1. B19 PtTi, +4.5% uniaxial strain along [001]: PET-OMat-S (machine-learned potential) energy relative to the unstrained structure 20.86 meV/atom, tension-positive uniaxial stress 9.233 GPa